Hf2CoCu (space group No. 225)
functional: r²SCAN
computed band gap with spin-orbit coupling: 0.00 eV

Ca2IrAuC (space group No. 123)
functional: r²SCAN
volume: 20.0 Å³ per atom

Pb4LuSb3O13 (space group R3m)
functional: r²SCAN
electron mass (in the ab plane): 0.37 m_e
electron mass (along c): 0.31 m_e

Rb3Re2O8 (space group R-3m)
functional: r²SCAN
nearest neighbours (Re–O): 1.75 Å
nearest neighbours (Rb–O): 2.84 Å